Simulation summary

A (1 1 1) slab of B2 AuZn [Pm-3m, no. 221] (terminated by half a layer of Zn, with Au beneath) was studied in DFT (r2SCAN), where its WF equals 4.42 eV. Within DFT (r2SCAN), the (10-11) surface of Sr7Ru6O21 [R3] (ending in O over O (out of SrO2), RuO, SrO (out of SrO2) and RuO) is found to have a WF of 4.52 eV. Within DFT (r2SCAN), a (1 0 0) slab of WRu3 [Pmmn, no. 59] (WRu3-terminated, with WRu3 beneath) is found to have a WF of 4.65 eV. Within r2SCAN+rVV10, a (0 4 1) slab of ZrSe5 [Cmcm, no. 63] (Se-terminated, with half a layer of Se, Se, Zr, Se, Se, half a layer of Se, Se, Se, 2 Se and Se beneath) is found to have a WF of 5.43 eV. Within DFT (r2SCAN), a (10-11) slab of plutonium monosulfide [R-3m, no. 166] (terminated by half a layer of S, with Pu beneath) is found to have a WF of 4.35 eV. Within DFT (r2SCAN), a (1 0 0) slab of Li2Sr3 [P42/mnm, no. 136] (Sr-terminated, with Sr and 2 Li beneath) is found to have a WF of 2.68 eV. Within DFT (r2SCAN), a (1 0 0) slab of LaRh2P2 [P4/nmm, no. 129] (LaRh2P2-terminated, with LaRh2P2 beneath) is found to have a WF of 3.85 eV. A (10-10) slab of Tm6CoBi2 [P-62m, no. 189] (Tm-terminated, with Bi beneath) was studied in r2SCAN+rVV10, where its WF equals 3.38 eV. A (0 1 0) slab of Sr2In3Bi3 [Pmmm, no. 47] (Sr2Bi2-terminated, with In3Bi beneath) was studied in r2SCAN+rVV10, where its WF equals 3.17 eV. A (1 0 0) slab of Ca2PdPtSn4 [Amm2, no. 38] (Sn-terminated, with CaPd beneath) was studied in DFT (r2SCAN), where its WF equals 4.19 eV. A (1 1 0) slab of FeSi64 [P-43m, no. 215] (terminated by 16 Si, with FeSi16 beneath) was studied in DFT (r2SCAN), where its WF equals 4.88 eV. A (1 0 0) slab of V5W3 [Cmmm, no. 65] (VW3-terminated, with 4 V beneath) was studied in DFT (r2SCAN), where its WF equals 4.90 eV. The (10-10) surface of YbCd2Sb2 [P-3m1] (ending in Cd (out of CdSb) over Sb (out of CdSb) and Yb) was studied in r2SCAN+rVV10, where its WF equals 4.27 eV. A (1 1 0) slab of Cr3GaC [Pm-3m, no. 221] (CrGaC-terminated, with 2 Cr beneath) was studied in DFT (r2SCAN), where its WF equals 4.63 eV. A (1 1 1) slab of GeSi64 [P-43m, no. 215] (Ge-terminated, with 16 Si beneath) was studied in DFT (r2SCAN), where its WF equals 4.72 eV. A (1 0 0) slab of Sr2RhPdGa4 [Amm2, no. 38] (terminated by half a layer of Ga, with Ga and SrRh beneath) was studied in DFT (r2SCAN), where its WF equals 4.23 eV.